{"compound": "(110)-oriented Cu3Au-type Ir₃Sc surface", "system": "outermost layer a half layer of Ir, subsurface ScIr", "method": "r2SCAN", "work function [eV]": 4.42}
{"compound": "Sr2ZnN2", "space_group": "I4/mmm", "system": "interstitial N", "method": "r²SCAN with HSE06 band edges", "zero phonon line (electron capture at charge +1) [eV]": 1.06, "relaxation energy (electron capture at charge +1) [eV]": 0.48, "mean phonon energy (electron capture at charge +1) [meV]": 57, "lower bound on the Huang Rhys factor (electron capture at charge +1)": 8.4, "classical barrier to nonradiative capture (electron capture at charge +1) [eV]": 0.17, "emission peak if radiative (electron capture at charge +1) [eV]": 0.58}